Computed values

hydroxylated monoclinic ZrO2(-111), with 4.5 bridging OH per nm², surface Zr atom (bonded to 6 O and H; 1.3 Å below the adsorbate-free surface's top heavy atom) beside intact adsorbed SiH2Cl2, coverage 0.75 per nm² by r2SCAN ΔSCF on r2SCAN+rVV10 geometries (remark: its lab check passed, but had no case like this; its calibration, in a metal, may not carry over; at best metastable, as a reacted form is lower; a bond of the surface opens; less sure for a transition metal in a compound) → Zr 3d5/2 binding energy (referenced to the vacuum level of the adsorbate-free surface, calibrated to one measured line) 186.35 eV